DFT results

Compound & Space group & Case & Method & Remark & Substitution energy [eV] \\
\hline
Ba₂GaSn₆ & Fm3̄m & Si on the Ga site, 1-in-4 replacement & r2SCAN+SOC & - & 1.03 \\
A15 Mo₃Ir & - & Hf on the Mo site, 1-in-24 replacement & r2SCAN+SOC & doubtful: it includes the strain energy of another functional's geometry & -0.72 \\
chalcopyrite LiAlTe₂ & - & Zn on the Al site, 1-in-10 replacement & r2SCAN+rVV10 & - & 1.46 \\
Cs₄Au₃Ag & Pmm2 & Pd on the Ag site, 1-in-4 replacement & PET-OMAD-S+D3(BJ) (machine-learned potential) & - & 0.15 \\
alpha-B & - & Sn on a lattice site (6-fold site), 1-in-48 replacement & HSE06 & - & 8.13 \\
scheelite-type ZrSiO₄ & - & Br on the O site, 1-in-16 replacement & HSE06 & - & 7.89 \\
HfTeH₂ & R3m & I on the Te site, 1-in-16 replacement & r²SCAN & doubtful & 0.91 \\
Sc₂TiRu₃Si₃ & Cm & Ni on the Si site (next to 3 Ru, 4 Sc and 2 Ti), 1-in-9 replacement & AM05 & doubtful: it includes the strain energy of another functional's geometry & 1.74 \\
quaternary Heusler CrFeCoGa & F4̄3m & Ni on the Cr site, 1-in-8 replacement & PBEsol & - & 0.18 \\
AgCu7 & Fmmm & Co substituting for Cu (site 2 of 3), 1 in 28 & r²SCAN & - & 0.50 \\
Rb₂Cu₂TiS₄ & P4₂/mcm & Zr on the Ti site, 1-in-4 replacement & PBEsol & - & 0.11 \\
Ti3Ta3V2C4 & P3m1 & Mo substituting for Ta (site 2 of 3), 1 in 12 & r2SCAN+rVV10 & doubtful: it includes the strain energy of another functional's geometry & 1.32 \\